DFT results

With hybrid DFT (HSE06), we obtain for a sulfur dopant on an oxygen site in corundum-type gallium oxide (neutral charge state) a smallest eigenvalue of the on-site force-constant matrix of S of 11.2 eV/Å², an on-site force constant of S along the intermediate principal axis of 22.3 eV/Å² and a maximum principal value of the onsite force-constant tensor Φii of the sulfur atom of 29.6 eV/Å².